Calculated properties

According to hybrid DFT (HSE06), a vacancy of Ca next to a vacancy of Ca in CaF2 (Fm-3m) (remark: the host may rearrange around v_Ca–v_Ca(0); shallow levels aren't counted) has a highest stable charge state q_max of 0 e.